When a wolframite InNbO4(010)/4H SiC(11-20) stack is calculated with r2SCAN+rVV10 with HSE06 band edges, the valence band offset Ev(film) − Ev(substrate) is -2.32 eV and the conduction band offset Ec(film) − Ec(substrate) is -0.595 eV.